Calculations on the (110) surface of zinc-blende SnC (space group F-43m) (3.6 Å film, hydrogen-capped) with DFT (r2SCAN) yield a z_max − z_min of the non-H nuclei in the slab of 1.802 Å and a shortest distance between non-H atoms of 2.161 Å.
Calculations on TiHfZr2O8 (space group Immm) with MACE-MPA-0 (machine-learned potential) yield an energy relative to the composition-weighted average of ZrTiO4 and ZrHfO4 in their Cmmm forms of 9.250 meV/atom.
With PW91, we obtain for PbSnSTe (space group R3m) (remark: doubtful: it includes the strain energy of another functional's geometry) a formation energy of -0.39 eV atom⁻¹.
With PBE+D3(BJ), we obtain for a sheet of BiSb5Se3Te6 (space group Cm) (2 layers) an ionization potential (IP) of 4.80 eV.
With DFT (PBE), we obtain for the O_i[0] defect in In2CO (space group R3m) (periodic cell with 28 atoms) a largest displacement of a host atom of 0.549 Å.
With r2SCAN+D3(BJ), we obtain for a (11-20)-oriented surface of Zn3CdO4 (space group P3m1) (5.0 Å slab) (remark: doubtful: it includes the strain energy of another functional's geometry) a surface energy of 1.13 J m-2.
Calculations on a (11-20)-oriented surface of WN (space group P63mc) (8.7 Å slab) with DFT (PBE) (remark: doubtful: it includes the strain energy of another functional's geometry) yield a surface energy of 1.35 J m-2.
Calculations on the Zn_Al defect (site 2 of 6) in Al3GaN4 (space group Pm) (sublattice concentration 1/12) with DFT (LDA) (remark: doubtful: it includes the strain energy of another functional's geometry) yield an energy of substitution of 4.55 eV.
Calculations on HfFe2ZnO6 (space group R3) with r2SCAN+rVV10 yield a largest single-site spin moment (m_max) of 3.796 μB.
With DFT (PBE), we obtain for a (11-20)-oriented surface of CuPt-ordered GaInSb2 (4.5 Å slab) a surface energy of 0.30 J m-2.
With PBE+D3(BJ), we obtain for GaInSeTe (space group R3m) an elastic modulus C13 of 12.48 GPa, an elastic modulus C33 of 34.48 GPa, an elastic modulus C44 of 11.41 GPa and an isotropic Poisson ratio (VRH) of 0.247.
Calculations on the (001) surface of tetragonal scheelite BiVO4 (space group I41/a) (11.6 Å film) with DFT (r2SCAN) yield an ionization potential (IP) of 7.51 eV.
Calculations on the P_C defect in Si5C (space group P3m1) (sublattice concentration 1/4) with GFN1-xTB (tight binding) yield a density of electronic states g(E) within roughly 0.4 eV on either side of the Fermi level of 0.141 states/eV per atom.
With DFT (PBEsol), we obtain for AlGa3SbPAs2 (space group Pm) a density ρ of 4.776 g cm⁻³, a mean nearest-neighbour distance of 2.435 Å, an a-axis length of 5.708 Å, a b lattice parameter of 4.049 Å, a c-axis lattice parameter of 8.105 Å and a conventional unit-cell parameter β of 90.06 deg.
Calculations on the Ba_Rb defect in RbCl (space group R-3m) (doped with 6.25% barium and biaxially strained by +1% in the (111) plane) with DFT (PBE) (remark: doubtful) yield a c-axis lattice parameter of 6.972 Å.
With HSE06@PBE, we obtain for CuAu-ordered AlGaAs2 (space group P-4m2) a calculated widest gap in the density of states around E_F of 1.924 eV and a calculated electronic gap between occupied and empty levels of 1.924 eV.